formula & symmetry & case & method & result \\
\hline
orthorhombic As₄Mg₅Rb₂ & Cmcm, orthorhombic & Se substituting for As (Se_As), Wyckoff position 8f (0, 0.27, 0.1), at the chemical potential limit most favorable to the defect & r2SCAN+rVV10 with HSE06 band edges & formation energy at the VBM for charge state +1 -0.92 eV; formation energy at the VBM for charge state 0 1.17 eV \\
cubic Ba₂NiO₆Re & Fm-3m, cubic & (100) surface, top layer half a layer of Ba, then O & DFT-r2SCAN & directionally averaged tensile surface stress 2.5 N/m \\